{"compound": "α-Al2O3", "space_group": "R-3c", "system": "Mo on Al's site, charge +2, spin 1/2, about C1 symmetry, nucleus: Mo with 6 O at 1.81 to 2.02 Å, part of the defect and with the most spin", "method": "r2SCAN on HSE06 geometries", "remark": "transition-metal guests' couplings missed their lab check; the orbital term is left out, and may be large", "isotropic ⁹⁵Mo hyperfine coupling a [MHz]": 82.3, "axial ⁹⁵Mo hyperfine coupling b (A∥ = a + 2b) [MHz]": 33.3}